{"formula": "LuS2", "sg": "P2_1/c", "xc": "GGA-PBEsol", "average nearest-neighbor distance at the 9-coordinate Lu site [angstrom]": 2.803}
{"formula": "GeHfO3", "sg": "Pm-3m", "case": "at 9 GPa", "xc": "TASK", "remark": "doubtful", "directional harmonic mean hole mass ⟨1/m_h*⟩⁻¹ [mₑ]": 1.441}
{"formula": "Ga3AlN2As2", "sg": "Pm", "case": "+1% biaxial strain in the (001) plane", "xc": "r²SCAN", "unit cell dimension a [angstrom]": 4.995, "unit cell dimension b [angstrom]": 3.629, "lattice constant c [angstrom]": 7.272, "density [g/cm³]": 5.216, "mean distance to the closest neighbouring atom [angstrom]": 2.055, "minimum first-shell distance around As [angstrom]": 2.377}
{"formula": "Ga2TiZn", "sg": "P4/mmm", "xc": "WC", "average DOS within approximately ±0.2 eV of the Fermi level [states/eV per atom]": 0.273, "average electron speed at the Fermi level [10⁵ m/s]": 7.045, "polycrystalline shear modulus in the Voigt-Reuss-Hill approximation [GPa]": 78.36, "polycrystalline Young's modulus (Hill) [GPa]": 192.7, "stiffness matrix element C11 [GPa]": 215.5, "stiffness matrix element C12 [GPa]": 67.81}
{"formula": "AlHgZr2", "sg": "P4/mmm", "xc": "rSCAN", "average DOS within approximately ±0.2 eV of the Fermi level [states/eV per atom]": 0.697, "average electron speed at the Fermi level [10⁵ m/s]": 4.211}
{"formula": "Co", "sg": "P4132", "xc": "r²SCAN", "magnetic moment [μB per atom]": 1.78, "experiment": "Co (P63/mmc): saturation moment per atom 1.7 μB (bulk)"}
{"formula": "TiMnSb2", "sg": "P-3m1", "xc": "GGA-PBEsol", "stiffness matrix element C12 [GPa]": 55.48, "stiffness matrix element C13 [GPa]": 67.13, "stiffness matrix element C33 [GPa]": 120.8, "stiffness matrix element C44 [GPa]": 93.81, "maximum atom-resolved spin moment [μB]": 3.056, "Poisson's ratio ν_H in the Hill approximation": 0.260}
{"formula": "Ca2RbCsP2", "sg": "P4mm", "xc": "HSE", "mean atomic volume [A^3/atom]": 34.1}
{"formula": "Mg3Hg4STe6", "sg": "R3m", "xc": "HSE", "theoretical band gap E_g [eV]": 0.88}
{"formula": "Y2CoAgO6", "sg": "R-3", "xc": "GGA-PBEsol", "mean atomic volume [A^3/atom]": 11.6}
{"formula": "Pb5Ge3O8", "sg": "Cm", "xc": "MACE-MPA-0 (machine-learned potential)", "enthalpy of formation [eV per atom]": -1.27}
{"formula": "Sn4Ta2Sc", "sg": "I4/mmm", "xc": "rev-vdW-DF2", "theoretical band gap E_g [eV]": 0.00}
{"formula": "PtHf3Se8", "sg": "P-3m1", "xc": "DFT-LDA", "remark": "doubtful: it includes the strain energy of another functional's geometry", "enthalpy of formation [eV per atom]": -1.08}
{"formula": "Pt3Pd2Cu", "sg": "P-3m1", "case": "at 3 GPa", "xc": "DFT-LDA", "average DOS within approximately ±0.2 eV of the Fermi level [states/eV per atom]": 1.445}
{"formula": "MoZrCN", "sg": "P3m1", "xc": "PET-OMat-S (machine-learned potential)", "mean atomic volume [A^3/atom]": 11.6}
{"formula": "Al3B3N3SbP2", "sg": "P31m", "case": "+1.5% biaxial strain in the (0001) plane, other dimensions held", "xc": "GGA-PBEsol", "strong-absorption onset (α = 10 μm⁻¹) [eV]": 2.412, "optical reflectivity at a wavelength of 589 nm [%]": 30.36, "589 nm refractive index": 3.450, "extinction coefficient k at 589 nm": 0.110, "193 nm refractive index": 2.741, "extinction coefficient k at 193 nm": 2.132}